- prereaction complex for gas-phase formation of Hf(NH₂)₄ and HI from Hf(NH₂)₃I and NH₃ by protonolysis, 2S+1 = 1: ωB97X-D3(BJ) H–I distance (bond formed in the reaction) 3.32 Å, Mayer bond order (MBO) of the H–I bond created during the reaction 0.00
- prereaction complex for gas-phase formation of Ti(CH₃S)I₃ and HI from TiI₄ and CH₃SH by protonolysis, 2S+1 = 1: ωB97X-D3(BJ) H–I distance (bond formed in the reaction) 3.30 Å, Mayer bond order (MBO) of the H–I bond created during the reaction 0.00